Calculated properties

Task: estimate the r²SCAN+rVV10 result for WSe2 (P63/mmc) (2H polytype, in tension along [0001], other stresses relaxed).
Answer: stiffness of the softest long-wavelength acoustic mode at a tensile strain of 8.8% 2.6 GPa

Q: What does r2SCAN give for LiNbO3 (R3c) (LiNbO3-type structure, in biaxial tension in (0001), equal strains in the plane, free along its normal)?
A: The stiffness of the softest long-wavelength acoustic mode at 4% biaxial strain is 22.6 GPa.

Task: estimate the r2SCAN result for cubic Ge (Fd-3m) (stretched equally in all directions within (111), thickness unconstrained).
Answer: stiffness of the softest long-wavelength acoustic mode at 16% biaxial strain 14.8 GPa

Task: estimate the r2SCAN result for cubic RuAl (Pm-3m) (strained along the (100) plane normal, no lateral cell relaxation) (remark: run without spin, though a magnetic state lies lower at the highest stress).
Answer: stiffness of the softest long-wavelength acoustic mode at a tensile strain of 12% 63.1 GPa and stiffness of the softest long-wavelength acoustic mode at a tensile strain of 15% 54.6 GPa

Task: estimate the r2SCAN result for trigonal SiO2 (P3_121) (low-quartz structure, shear plane (01-11), shear direction [2-1-10], all other stresses zero) (remark: the indices depend on the axes' setting, which may be turned 180° about c from the usual one).
Answer: minimum acoustic wave modulus ρv_min² (28% shear strain) 19.9 GPa

Q: What does PBEsol give for cubic Fe (Im-3m) (sheared along [1-11] on (110), cell otherwise free to relax)?
A: The minimum acoustic wave modulus ρv_min² (17.5% shear strain) is 1.7 GPa.

Task: estimate the r2SCAN result for hexagonal GaN (P6_3mc) (wurtzite-type, sheared along [2-1-10] on (0001) with the remaining stresses relaxed to zero).
Answer: minimum acoustic wave modulus ρv_min² (28% shear strain) 18.1 GPa

Task: estimate the r2SCAN result for tetragonal MoSi2 (I4/mmm) (C11b-type, sheared along [100] on the (001) plane, remaining stresses relaxed to zero).
Answer: minimum acoustic wave modulus ρv_min² (21% shear strain) 79.1 GPa